DFT results

TlAgMnSnI6 (space group R3)
functional: HSE06
calculated VBM–CBM gap: 2.48 eV

tellurium dioxide (space group Ima2, No. 46), +4.5% shear strain between [001] and [100]
functional: HSE06
calculated VBM–CBM gap: 3.92 eV
expt.: unstrained TeO2 (α, P41212): optical gap = 3.75 eV

BaCrS2 (space group P4/nmm, No. 129), spins up-down-up-down
functional: PBEsol
remark: doubtful: the gap is so narrow that the bands may be crossed or inverted
calculated VBM–CBM gap: 0.04 eV

C3H12GaN (space group R3m, No. 160)
functional: HSE06+D3
calculated VBM–CBM gap: 6.85 eV

B11 AgTi (space group P4/nmm, No. 129), -1.6% uniaxial strain along [110]
functional: PBEsol+DMFT
calculated VBM–CBM gap: 0.00 eV

LaMn2Si2N (space group Cmmm)
functional: TM
calculated VBM–CBM gap: 0.00 eV

Ca2FNiO3 (space group P4/nmm, No. 129), on the lattice of Sr2NiO3F
functional: HSE06
remark: doubtful
calculated VBM–CBM gap: 0.34 eV

AcLi2NaP2 (space group P-3m1, No. 164), +1.6% uniaxial strain along [0001]
functional: HSE06
calculated VBM–CBM gap: 1.47 eV

MnFeGe (space group Pmmn), +0.8% biaxial strain in the (001) plane
functional: PBEsol
calculated VBM–CBM gap: 0.00 eV

AuScSn (space group P63/mmc, No. 194)
functional: HSE06
calculated VBM–CBM gap: 0.00 eV

Ti3NbCN2 (space group Imm2), on the lattice of Hf3NbCN2
functional: r2SCAN
calculated VBM–CBM gap: 0.00 eV

PdO2F (space group C2221), +1.5% biaxial strain in the (010) plane
functional: HSE06
calculated VBM–CBM gap: 0.00 eV